Computed values

According to DD-PBE0 on HSE06 geometries, substitutional molybdenum on the titanium site (Mo_Ti) in rutile titania (P4₂/mnm) (charge +1, spin 1/2, about Cs symmetry, nucleus: O with 1 Mo at 1.96 Å and 2 Ti at 1.97 to 2.01 Å, 1.96 Å from the atom with the most spin, mean of 2 alike) (remark: its structure isn't quite that of the measured centre) has a ¹⁷O A_iso of 1.99 MHz, a ¹⁷O dipolar hyperfine coupling T (A∥ = a_iso + 2T) of -7.11 MHz, a ¹⁷O nuclear quadrupole coupling e²Qq/h of -1.59 MHz and a Voronoi atomic spin population ρ of 0.043 electrons.
At the PBEsol ΔSCF on r²SCAN+rVV10 geometries level, a surface O atom (bonded to 2 H and 2 La; donating an H bond to O; 0.1 Å above the adsorbate-free surface's top heavy atom) beside reacted SiMe3Cl (split into C3H9Si (on O) and Cl (on La)) on hydroxyl-covered hexagonal La₂O₃(0001) bearing 10.0 OH groups per square nanometer (coverage 0.83 per nm²) (remark: its lab check passed, but had no case like this; one of several forms of this termination; the surface is metastable, as it has a lower form; other products may be lower; a little less sure, as it converged slowly) shows an O 1s binding energy (referenced to the vacuum level of the adsorbate-free surface, calibrated to one measured line) of 536.69 eV.
According to r2SCAN, substitutional carbon on the aluminum site adjacent to substitutional magnesium on the aluminum site (C_Al–Mg_Al) in α-aluminium oxide (R3̄c) (charge -1, C1 symmetry, local vibrational mode: the highest of 2, mainly a stretch of O-C) has a proportion of the vibrational mode's kinetic energy localised on the carbon of the defect of 0.70, a mode kinetic energy fraction on O at 1.37 Å from the defect's C of 0.20, a mode kinetic energy fraction on O at 1.41 Å from the defect's C of 0.02, a mode kinetic energy fraction on O at 1.42 Å from the defect's C of 0.02 and an angle of the mode eigenvector to the crystallographic c axis at the defect's carbon atom of 86 degrees.
At the harmonic transition-state theory on RPBE//rev-vdW-DF2 level, the reaction CH3OH* → CH3O* + H* on Ru(0001) precovered with 1.9 (Cp) per nm² (1.59 nm² cell) (remark: the reactant is unbound in this method, so this means little) shows a log10 k_f(200 °C) in s⁻¹ of 9.2, a log10 k_f(300 °C) in s⁻¹ of 9.8 and a log10 k_f(400 °C) in s⁻¹ of 10.2.
According to RPBE//rev-vdW-DF2, the reaction Si2H6* → 2 SiH3* on Mo(321) precovered with 3.6 N(CH3)2 per nm² (1.11 nm² cell) (remark: the layer rearranges into a higher form than its reference, and a lower one may exist; getting through the layer probably has a higher barrier; only an estimate, as no saddle converged) has an apparent activation barrier, referenced to the gas-phase reactant of 1.91 eV.
At the r2SCAN level, a substitutional selenium dopant (Se_C) in cubic diamond (carbon) (net spin 0 μB at charge +2 and 1 μB at charge +1) (remark: such energies were too low in their lab check) shows a vertical optical emission energy, conduction band to defect, charge +2 before capture of 1.57 eV, a vertical optical ionization energy, electron to the conduction band, initial charge state +1 of 2.68 eV, a vertical transition energy for radiative hole capture, initial charge state +1 of 1.68 eV and an E_abs for hole photoemission to the valence band from q = +2 (vertical) of 2.79 eV.
At the r²SCAN on r²SCAN+rVV10 geometries level, one He atom in amorphous Hf2Si2O5N2 (at one cell's bottleneck, in a ring of 2 Hf, 2 Si, 1 N and 3 O atoms, centred 1.87 Å from the nearest atom of the undisturbed glass, closest contact He to O 2.06 Å) (remark: not checked against measurements; a learned potential made the glass) shows a percolation barrier for permeation through the glass, measured from the free gas of 1.42 eV and a diffusion barrier (highest point on the lowest-barrier path through the glass, relative to the lowest-energy site) of 1.42 eV.
At the r²SCAN+rVV10 level, the band of the bend of SiH bonded to three Si (8 modes per cell) beside the reacting site before the step SiCl4(g) → SiCl3* + Cl* (at two bonded surface atoms (bare Si and bare Si)) on H/Si(110) (H-capped everywhere but the reacting site) (1.3 nm² cell) (remark: not checked against measurements) shows an IR intensity per cell from the dynamic dipole normal to the surface of 4.8 km/mol.
According to HSE06 band edges on the r²SCAN+rVV10 line-up, a shorted metal-ferroelectric-metal structure of Pca2_1 ZrO₂(111) with Ru(0001) as top and bottom electrodes (10 cation planes thick, hcp Ru strained to fit the film, abrupt single-domain model, polarization counted from cubic fluorite) (remark: this method missed its lab check) has an n-type Schottky barrier with polarisation pointing away from the interface of 2.04 eV, a φ_Bn at the interface where P points from the film into the electrode of 2.29 eV, a hole barrier height for polarization directed away from the interface of 3.48 eV and a hole SBH at the interface on the head side of the polarization vector of 3.23 eV.
At the PBEsol on HSE06 geometries level, substitutional oxygen on the nitrogen site adjacent to substitutional titanium on the aluminum site (O_N–Ti_Al) in AlN (aluminium nitride) (charge -1, spin 3/2, about C1 symmetry, nucleus: Al with 1 O at 1.80 Å and 3 N at 1.86 to 1.88 Å, 3.21 Å from the atom with the most spin) (remark: the isotropic part lacks core polarization) shows a ²⁷Al isotropic hyperfine coupling constant of 11.1 MHz and a ²⁷Al anisotropic hyperfine constant b (A∥ = a + 2b) of 0.52 MHz.
According to RPBE//r²SCAN+rVV10, the reaction Cl* + H* → HCl(g) (recombinative desorption) at neighbouring atoms of two dimers in one row (Ge-Cl and Ge-H) on 2×1 (001) face of Ge with hydrogen on the spectator sites and one dimer made up of the first atom and one Ga atom (no H on Ga, 2.56 nm² cell) (remark: r2SCAN+rVV10 missed its lab check on barriers; no saddle was found) has a forward reaction barrier, E_a,fwd of 1.48 eV.
At the PBEsol level, Zn_3 on clean InP(110) (unreacted with the surface) (remark: the same calculation in r2SCAN+rVV10 missed its lab check; may include a change of the surface itself) shows an energy change on going from the flat-lying to the heaped or upright form of 0.76 eV.
According to rev-vdW-DF2, the reaction NiCp(NO)* → Ni(Cp)* + NO* on Ni-terminated δ-Ni2Si(100) (axes b < a < c) precovered with 7.6 H per nm² (1.05 nm² cell) (remark: the layer rearranges into a higher form than its reference, and a lower one may exist) has a nickel-nitrogen distance in the activated complex (bond being broken) of 3.19 Å, a ν_imag of the transition state (magnitude, slab frozen) of 45 cm-1, a net adsorbate charge at the transition state from Bader analysis of -0.35 e and a zero-point energy contribution to the forward activation barrier of -0.03 eV.
At the r²SCAN molecular dynamics level, the recoil ejection of O from the surface of aminated monoclinic HfO₂(001) with 3.8 bridging NH₂ and 3.8 bridging OH per nm² (kick along the outward normal to the O atom, which has 2 O-Hf bonds to the surface and lies 1.25 Å below the highest atom, 1.06 nm² cell at 0 K, one trajectory after a recoil of 11.03 eV) shows a potential energy gained by the system at time 4.78 fs of 1.61 eV, a potential energy gained by the system at time 10.22 fs of 4.36 eV, a potential energy gained by the system at time 15.69 fs of 6.21 eV, a potential energy gained by the system at time 23.75 fs of 7.69 eV, a potential energy gained by the system at time 32.74 fs of 8.50 eV and a potential energy gained by the system at time 43.24 fs of 8.88 eV.
At the r²SCAN on HSE06 geometries level, substitutional silicon on the arsenic site adjacent to substitutional zinc on the gallium site (Si_As–Zn_Ga) in GaAs (gallium(III) arsenide) (charge -1, spin 1/2, about C3v symmetry, nucleus: Ga with 4 As at 2.45 to 2.46 Å, 6.14 Å from the atom with the most spin, mean of 3 alike) shows a Voronoi atomic spin population ρ of 0.008 electrons.
At the r2SCAN level, an O atom (bonded to 1 In and 2 Ga; 2.74 Å from the defect) at interstitial H (charge -1; as a hydroxyl; nearest metals Ga at 2.4 Å, In at 2.5 Å, In at 2.6 Å, Ga at 2.6 Å and Ga at 2.8 Å) in a-In-Ga-O (cation ratio In:Ga = 1:1) (remark: not checked against measurements; a learned potential made the glass; it may ionize in a larger cell; metals trap two of the electrons, and in HSE06 such forms are almost never as stable as charge +1; includes a lasting rearrangement of the glass; without the cell's charged background, about 0.2 eV higher per unit of positive charge; with the core hole its sign may differ) shows an O 1s XPS binding energy shift (initial-state approximation) referenced to the mean of all O sites in the defect-free film of -0.62 eV and a defect-induced initial-state shift in the O 1s binding energy of the same atom of -0.37 eV.
According to r²SCAN+rVV10//rev-vdW-DF2, CH₃CH₂O on the (111) surface of iridium precovered with 2.9 CH₂CHCH₂ species per nm² (1.03 nm² cell) (remark: the same calculation in rev-vdW-DF2 missed its lab check on clean surfaces; the layer rearranges into a higher form than its reference, and a lower one may exist) has a formation energy (gas-phase references: CH₄, H₂O, H₂) of 1.71 eV and a ΔE_ads relative to the clean surface (positive = weaker adsorption) of 0.22 eV.
According to ωB97X-D3(BJ), the transition state of the gas-phase protolysis SiH3Br + H2 → SiH4 + HBr (singlet path) has an imaginary frequency magnitude of 848 cm-1, a Si–H bond length (additional bond between the reactants) of 1.81 Å, a Mayer bond order for the additional inter-reactant Si-H bond of 0.24 and a sum of Hirshfeld charges on the atoms of the first reactant of -0.12 e.
At the r²SCAN+rVV10 level, a Cl atom (in ClF, which has no bond to the surface; bonded to F) of reacted ClF3 (split into ClF (with no bond to the surface) and 2 × F (on Ge)) on OH- and H-passivated Ge(100)-2×1 (one of each per dimer, OH lining one side of the row and H the other) (coverage 0.78 per nm²) (remark: other products may be lower) shows an internuclear distance of the chlorine-fluorine bond of 1.68 Å and a vertical distance above the highest heavy atom of the adsorbate-free surface of 0.8 Å.
According to rev-vdW-DF2, Si₂Cl₆(ads) → SiCl₂SiCl₃(ads) + Cl(ads) on Si-terminated IrSi(011), axes b < a < c, at an Ir precoverage of 19.1 nm⁻² (1.57 nm² cell) (remark: this method missed its lab check on clean surfaces' barriers; the surface itself rearranges; the saddle is mainly another motion than the bond's breaking; it binds differently on the clean surface) has a TS energy shift, covered minus clean surface, gas-referenced of -0.85 eV.
According to r²SCAN+rVV10, the band of the antisymmetric Si-O stretch of OH bonded to Si (mixed with the Si-O stretch of O bonded to Hf and Si; 2 modes per cell) at the reacting site before the step O-H* + (O)2Hf(NEtMe)2* → (O)3Hf(NEtMe)* + HNEtMe (earlier: Hf(NEtMe)4 binds at O-H and loses NEtMe as HNEtMe, then the grafted group loses NEtMe as HNEtMe to another O-H) on amorphous SiO₂ slab bearing 4.1 OH per square nanometer of surface (1.5 nm² cell) (remark: such values missed their lab check in r2SCAN+rVV10; one small patch, and a learned potential made the glass) has an intensity-weighted mean harmonic frequency of 1025 cm-1 and a harmonic vibrational frequency upon H-to-D isotopic substitution of 1017 cm-1.
According to BEEF-vdW on rev-vdW-DF2 geometries, an ordered monolayer of the alcohol C8H18O (R-OH → RO* + ½ H2, R = octyl) on unmodified NiAl (110) surface (4.33 molecules per nm², 1 per cell) (remark: not checked against measurements) has a reaction energy per molecule relative to the uncoated surface and gas-phase molecules (negative = favorable) of -1.24 eV and a work function Φ of the uncoated substrate of 4.90 eV.
According to PBEsol on rescaled r²SCAN geometries, P trapped at a vacancy of Al in CoAl (Pm-3m) (P next to 8 Co and 6 Al, including the vacancy's formation, P taken from PH3 with release of H2, removed Al referred to the pure element) (remark: not checked against measurements; run without spin, though r2SCAN would give the crystal moments) has a solution energy without ZPE correction of 0.44 eV and an E_sol incl. r2SCAN ZPE of 0.26 eV.
At the ωB97X-D3(BJ) level, the reactant complex (RC) for the abstraction WOCl₄(g) + GeH₃(g) → WOCl₃(g) + GeH₃Cl(g) (doublet) shows a W–Cl distance (bond broken in the reaction) of 2.30 Å, a Mayer bond order of the W–Cl bond broken in the reaction of 1.08, a distance between the Ge and Cl atoms that become bonded in the reaction of 3.32 Å and a MBO(Ge–Cl) for the bond formed during the reaction of 0.00.
At the r2SCAN level, an extra Sn atom in porous organosilicate glass (SiCOH) with two methyl groups to three Si (charge 0, mean over cells) (remark: the glass is a bond-switching model) shows a Q_Bader(Sn) at the initial minimum of the migration path of 0.91 e, a M_tot (initial state of migration) of 0.0 μ_B, a shortest interatomic distance to Sn in the initial state of migration of 1.78 Å and a strain energy of the amorphous host at the initial state of the hop of 4.91 eV.
At the ωB97M-V/SMD//B3LYP-D4 level, the aqueous cleavage of the Si-N bond of SiCl(OH)2-NHSiH3 (a cluster model of nitride with leftover Cl) by F⁻ (3 further explicit waters, etchant at 1 mol/L, associative path) (remark: this method missed its lab check; ωB97M-V's Si-N barriers are far below those from measured etch rates) shows a maximum Gibbs energy rise from the reactants or any minimum to a later transition state at 25 °C of 78.7 kJ mol⁻¹, a log₁₀(k_TST/s⁻¹) per bond (25 °C, [etchant] = 1 M) of -1.0 and a decimal logarithm of the second-order Eyring rate coefficient per bond in dm³ mol⁻¹ s⁻¹ at 25 °C and infinite dilution of 1.9.
At the DD-PBE0 on HSE06 geometries level, substitutional phosphorus on the carbon site adjacent to substitutional vanadium on the silicon site in 4H-carborundum (P6₃mc) (4H polytype, charge 0, spin 1, on the quasi-cubic site of C and the quasi-cubic site of Si, about C3v symmetry, nucleus: Si with 3 C at 1.86 to 1.88 Å and 1 P at 2.15 Å, 3.72 Å from the atom with the most spin, mean of 3 alike) (remark: the isotropic part lacks core polarization) shows an isotropic HFCC of ²⁹Si of -10.8 MHz and a b(²⁹Si) (A∥ = a + 2b) of -1.02 MHz.
According to ωB97M-V/C-PCM//B3LYP-D4, the aqueous oxidation of the Si-C bond of Si(OH)F2-CH2SiH3 (a cluster model of SiC or SiCO) by peracetic acid (3 further explicit waters, etchant at 1 mol/L, multistep oxidation) (remark: this method missed its lab check; probably too high, as this functional overestimates saddles with a long O-O bond) has a maximum Gibbs energy rise from the reactants or any minimum to a later transition state at 25 °C of 130.8 kJ mol⁻¹ and a log₁₀(k_TST/s⁻¹) per bond (25 °C, [etchant] = 1 M) of -10.1.
According to harmonic transition-state theory on optB88-vdW//rev-vdW-DF2, the surface reaction Co(CO)₃(NO)(a) → Co(CO)₂(NO)(a) + CO(a) on Si-terminated CoSi₂(111) with I preadsorbed at 5.4 atoms nm⁻² (1.12 nm² cell) (remark: the same calculation in rev-vdW-DF2 missed its lab check on clean surfaces' barriers; DFT didn't follow the whole path; may be too fast, as any rise to the separated fragments isn't counted) has a log10 k_f(200 °C) in s⁻¹ of 1.8, a log10 k_f(300 °C) in s⁻¹ of 3.2, a log10 k_f(400 °C) in s⁻¹ of 4.2 and a decadic logarithm of the reactive sticking coefficient at 300 °C in the absence of blocking by the layer of -9.9.
According to r²SCAN+rVV10 with HSE06 band edges, substitutional iridium on the germanium site (Ir_Ge) in Ge₄Se₃S (P1̄) (an ordered alloy, on the 2i site with 1 S + 2 Se neighbours at a mean 2.53 Å) has a q_max (stable charge states) of 1 e and a lowest value of q among the stable charge states of -3 e.
According to G0W0@ωB97X-D3(BJ)//ωB97X-D3(BJ), gaseous TeBr(NH2) (name: amidobromotellurium) has a vertical ionization energy from occupied level 1 (counted from the HOMO, degenerate levels as one) of 8.3 eV.
At the HSE06 level, a silicon interstitial defect (Siᵢ) in alpha-arsenic(III) telluride (remark: a lower state may be missing; the guest may have taken a host atom's site; spin-orbit coupling matters here, and is left out; this method missed its lab check) shows a (2+/0) charge transition level above the VBM of 0.59 eV and a (2+/0) charge transition level below the CBM of 0.14 eV.